PtYGe(101) (Pnma, no. 62) | r2SCAN | WF: 3.15 eV
Mo2ZrO8 (C2/m, no. 12) | r2SCAN+rVV10 (remark: without LO-TO splitting) | top zone-centre optical mode: 992 cm^-1
Al2MnSi (P63/mmc, no. 194) | r2SCAN | net magnetic moment μ: 0.00 μB per atom
Ti5Fe7O18 (P1, no. 1) | r2SCAN+U | D_calc: 4.83 g/cm^3 | decomposition energy (negative if stable): 11 meV per atom
Cu2PbS2 (Pnma, no. 62) | r2SCAN+rVV10 | enthalpy of formation: -0.37 eV/atom
V16Ni4CdCu3O48 (C2, no. 5) | HSE06 (remark: the magnetic order is undecided) | net magnetic moment μ: 0.15 μB per atom
Co8NbRh15S32 (Cm) | HSE06 | computed band gap: 0.50 eV
Zr6ON (R32, no. 155) | r2SCAN | cell volume per atom: 18.1 Å^3/atom
chalcopyrite CuBSe2 | r2SCAN, without spin-orbit coupling, over all directions | conduction-band effective mass: 0.44 m₀
LuGdO3 (Pnma, no. 62) | HSE06 | computed direct gap Eg^dir: 6.08 eV
Yb3Ge5(11-20) (P-62m, no. 189) | r2SCAN | specific surface energy: 0.97 J m-2
TlPd5Se (P4/mmm, no. 123) | r2SCAN | enthalpy of formation: -0.26 eV/atom